Calculated properties

[r2SCAN+U] K2FeP2O7 (space group P-421m), (101) surface, ending in half a plane of O over K, half a plane of O and PO: theoretical gap at face = 3.06 eV
[r2SCAN] ordered Sr₀.₅Ca₀.₅PdSn₂ (space group Amm2), (100) face, outermost layer half a plane of SrPd, subsurface Sn: work function = 2.69 eV
[r2SCAN with HSE06 band edges] YAM (yttrium aluminium monoclinic), point defect Yᵢ: unpaired electrons (charge -3) = 0.00
[r2SCAN] intermetallic Fe₅Co (space group P-3m1), (0001) face, outermost layer Fe, subsurface Fe and Fe: work function = 3.73 eV
[DD-RSH-CAM] GeAsSe (space group Pnna), As vacancy: transition level above valence band (0/-1) = 1.14 eV, transition level below conduction band (0/-1) = 1.42 eV, transition level above valence band (-1/-2) = 2.29 eV, transition level below conduction band (-1/-2) = 0.27 eV, transition level above valence band (-2/-3) = 2.42 eV, transition level below conduction band (-2/-3) = 0.14 eV
[DD-RSH-CAM] cesium telluride (Cs₂Te₃) (space group Cmc2₁), point defect F_Te, Wyckoff site 8b, x = 0.25, y = 0.33, z = 0.85: transition level above valence band (+1/0) = 0.59 eV, transition level below conduction band (+1/0) = 0.82 eV, transition level above valence band (0/-1) = 0.94 eV, transition level below conduction band (0/-1) = 0.47 eV
[r2SCAN+rVV10 with HSE06 band edges] rock-salt barium monosulfide, point defect P_S (remark: further charges may be stable): unpaired electrons (charge +3) = 0.00, unpaired electrons (charge 0) = 1, unpaired electrons (charge -1) = 0.00
[r2SCAN] intermetallic La₂CoGa₆ (space group Fm-3m), (111) face, outermost layer 3 Ga, subsurface La: surface energy = 1.16 J/m²